First-principles data

compound; symmetry; system; theory; remark; result
cyclo[CH2CH2CH2CH2CH2CH2CHCH] adsorbed on Al/Cu-terminated η2-CuAl(001) (axes b < c < a); -; -; rev-vdW-DF2; -; "shortest interfacial C–Al bond, adsorbate C to surface Al 2.04 angstrom; length of the longest C-C bond within the adsorbed species 1.54 angstrom"
periclase (MgO); -; Hg_Mg center, net spin 0 μB at charge 0 and 1 μB at charge -1; HISS; this method missed its lab check; "E(0/-) - E_VBM 6.50 eV; E_CBM - E(0/-) 1.31 eV"
H-terminated Si(100)-(2×1) (one H per dimer atom); -; "etch step (*Si)2(*SiH)SiH + F2(g) → (*Si)2SiHF + *SiHF (F2 breaking the Si-Si dimer bond; biaxially strained by -2%), 1.14 nm² cell"; r2SCAN+rVV10; the molecule's second half may instead land elsewhere or escape; ZPE(product) − ZPE(separated reactants) 0.09 eV
dissociation of adsorbed HCHO into adsorbed HCO and H on F-precovered Rh(111) (11.9 F atoms per nm²); -; 1.01 nm² cell; r2SCAN+rVV10//rev-vdW-DF2; "the same calculation in rev-vdW-DF2 missed its lab check on clean surfaces' barriers; an adsorbed state may be short-lived; the barrier may be too high, as the path starts above the reactants' lowest state; only an estimate, as no saddle converged; the slab's lower magnetic state isn't used"; E_a,rev (from separately adsorbed products) 0.24 eV
Pt; #225; open step edge parallel to [11-2] between (111) terraces, unreconstructed, one layer high, from the vicinal (354) surface with terraces 11.1 Å wide; LDA on rescaled PBEsol geometries; the same calculation in r2SCAN+rVV10 missed its lab check; "E_step per period along the step 778 meV; formation energy per unit length of step edge 162.8 meV/Å"
splitting of surface-bound HI into hydrogen and iodine adatoms on the (0001) face of ruthenium already carrying 2.9 PF3 per square nanometer; -; 1.02 nm² cell; r2SCAN+rVV10//rev-vdW-DF2; "the same calculation in rev-vdW-DF2 missed its lab check on clean surfaces' barriers; any barrier to entering the layer is left out; the saddle is mainly another motion than the bond's breaking"; transition-state energy referenced to the vapor-phase reactant -1.13 eV
Co; #194; ledge along [-12-10] on the (10-10)-oriented surface, unreconstructed, terrace ending in a close pair of planes, one layer high, from the vicinal (30-31) surface with terraces 11.9 Å wide, second lowest-energy edge termination in PBEsol, whose least coordinated atom is Co with 6 neighbours, for the Co atom with 6 neighbours within 2.92 Å; DFT-PBEsol; -; "z − z_bulk (z along the outward normal of the vicinal surface) -0.20 angstrom; mean signed deviation of bond lengths from their bulk values -3.2 %; centroid of the occupied d-projected DOS with respect to E_F -1.98 eV; local magnetic moment 1.84 μB"
breaking of the silicon-silicon bond in SiF3-SiH2SiH3 (a molecular model of silicon) by the OH⁻ ion in water; -; 3 further explicit waters, etchant at 1 mol/L, associative path; DLPNO-CCSD(T)/CBS//B3LYP-D4 plus ωB97M-V/SMD solvation; "this method missed its lab check; in ωB97M-V/SMD it lies below a neighboring minimum, so is no barrier from that side"; Gibbs energy ΔG at 25 °C of transition state 2 (2 hydrogen transfers) referenced to infinitely separated reactants 26.2 kJ mol⁻¹